Computed values

According to AM05, ReIn (P6/mmm) has a density of states within about 0.2 eV of the Fermi level of 0.381 states/eV per atom.
At the HSE level, ordered Mg₀.₂₅Hg₀.₇₅Se₀.₂₅Te₀.₇₅ (R3m) shows a computed band gap of 0.4 eV.